First-principles data

crystal & symmetry & case & method & result & expt. \\
\hline
B2 KH & - & (001)-plane biaxial strain: +2.4% & r2SCAN meta-GGA & lowest zone-center optical phonon frequency (negative if imaginary) 377.6 cm⁻¹; direction-averaged optical dielectric constant 2.859; directionally averaged long-wavelength refractive index 1.691; optical birefringence (extraordinary minus ordinary) -0.007 & unstrained KH (Fm-3m): refractive index 1.453 (at 589 nm, 298 K) \\
RuCoAl & No. 63 & (001)-plane biaxial strain: +1.6% & PET-OMat-S (machine-learned potential) & lowest zone-center optical phonon frequency (negative if imaginary) 23.81 cm⁻¹ & - \\
TiPd2 & I4/mmm & -3% uniaxial strain along [001] & SOGGA11 & lowest zone-center optical phonon frequency (negative if imaginary) 126.7 cm⁻¹ & - \\
ScIrGa$_2$ & No. 63 & - & r2SCAN meta-GGA & lowest zone-center optical phonon frequency (negative if imaginary) 69.19 cm⁻¹ & - \\
Ga$_2$S$_2$Te & No. 109 & uniaxial strain ε = +3% along [100] & r2SCAN meta-GGA & lowest zone-center optical phonon frequency (negative if imaginary) 50.76 cm⁻¹; direction-averaged optical dielectric constant 5.772; directionally averaged long-wavelength refractive index 2.403 & - \\
Rb2HgTe & Fm-3m & - & PET-OMat-S (machine-learned potential) & lowest zone-center optical phonon frequency (negative if imaginary) 31.49 cm⁻¹ & - \\
ZnSiO$_3$ ilmenite & - & pressure: 2.5 GPa & r2SCAN+D3(BJ) & lowest zone-center optical phonon frequency (negative if imaginary) 156.7 cm⁻¹; direction-averaged optical dielectric constant 3.514; directionally averaged long-wavelength refractive index 1.875; optical birefringence (extraordinary minus ordinary) 0.021 & ZnSiO3 (amorphous) at ambient pressure: refractive index 1.65 (at 589 nm) \\
WVGeSi$_3$ & No. 38 & - & DFT (PBEsol) & lowest zone-center optical phonon frequency (negative if imaginary) 145.7 cm⁻¹; electron-phonon interaction constant lambda 0.183; electronic mean free path at room temperature 11.85 nm & - \\
ordered InSe$_{0.75}$S$_{0.25}$ & No. 160 & pressure: 1 GPa & PET-MAD-S 1.6+D3(BJ) (machine-learned potential) & lowest zone-center optical phonon frequency (negative if imaginary) 22.83 cm⁻¹ & - \\
RbAlO$_2$ & No. 122 & - & DFT (PBEsol) & lowest zone-center optical phonon frequency (negative if imaginary) 69.70 cm⁻¹; direction-averaged optical dielectric constant 2.904; directionally averaged long-wavelength refractive index 1.704; optical birefringence (extraordinary minus ordinary) -0.010 & - \\
Co2PtPdSi2 & P4mm & +0.75% uniaxial strain along [110] & PET-OMat-S (machine-learned potential) & lowest zone-center optical phonon frequency (negative if imaginary) 89.70 cm⁻¹ & - \\
TaMnIrAl & No. 216 & uniaxial strain ∥ [111]: +1.5%, transverse dimensions constant & optPBE-vdW & lowest zone-center optical phonon frequency (negative if imaginary) 153.6 cm⁻¹ & - \\